Crystal, Symmetry, System, Method, Result
Ta2Mo2O11, R-3m, "sheet, 1 layer", PBE+D3(BJ), mean distance to the nearest neighbour 1.814 Å; height between the outermost atoms 9.188 Å; lattice constant a 5.693 Å
(100)-oriented MnO₄V surface, Cmmm, 9.4 Å film, PBEsol, mean distance to the nearest neighbour 1.828 Å; distance between the film's outermost nuclei 8.759 Å; shortest distance between two atoms 1.720 Å
(10-10)-oriented CdPbS₂ surface, R-3m, 4.6 Å film, PBEsol, mean distance to the nearest neighbour 2.587 Å; distance between the film's outermost nuclei 3.332 Å; shortest distance between two atoms 2.474 Å
(110)-oriented zinc-blende CdO surface, -, 10.8 Å film, r²SCAN, mean distance to the nearest neighbour 2.159 Å; distance between the film's outermost nuclei 9.036 Å; shortest distance between two atoms 2.089 Å